Calculated properties

crystal  symmetry  case  method  remark  result  experiment
Al₅P₂As₃  Imm2  -  HSE06@PBE  -  theoretical minimum direct band gap 2.126 eV  -
Ag (elemental silver)  -  (101̄0) slab, around 7 angstroms thick, outermost silver swapped out for indium  LDA (VWN)  doubtful  DOS within ~0.2 eV of EF 0.296 states/eV per atom  -
MoPI  P6₃mc  -  r2SCAN  -  DOS within ~0.4 eV of EF 0.267 states/eV per atom  -
Li-Cu-Cd compound LiCu₂Cd  P6₃/mmc  (101̄0) facet, film 7.3 angstroms in thickness  PBEsol  -  DOS within ~0.2 eV of EF 0.381 states/eV per atom  -
PtNiGe2  P21/m  (010) surface, 7.3 Å film  SevenNet-l3i5 (machine-learned potential)  -  surface energy γ 1.0 J m⁻²  -
CrOCl (chromium(III) oxychloride)  -  2D form  RPBE+U  -  maximum local spin moment 3.074 μB  -
Sn3Si3N8  P-6  Ga substituting for Si, 1 in 6  r2SCAN  -  energy of substitution 3.2 eV  -
β-gallia  -  (001) facet, film 22.3 angstroms in thickness  HSE06  -  theoretical minimum direct band gap 3.043 eV  bulk Ga2O3 (β, C2/m): smallest direct gap = 4.9 eV (ARPES)
PbCdSeTe  R3m  neutral Pb-on-Te antisite, 28-atom cell, from the pure elements  PET-OMat-S (machine-learned potential)  -  defect formation enthalpy ΔHf 1.8 eV  -
Cd4SSe3  Cm  (010) surface, 4.3 Å film  HSE06@PBE  -  ionization potential 6.6 eV  -
gallium aluminum nitride (GaAl₄N₅)  R3m  -  PBE  -  elastic modulus C13 75.02 GPa; elastic modulus C33 418.5 GPa; elastic modulus C44 100.2 GPa  -
monoclinic copper germanium sulfide  -  (010) facet, film 16.7 angstroms in thickness  PW91  -  conduction band minimum below the vacuum level 4.6 eV  -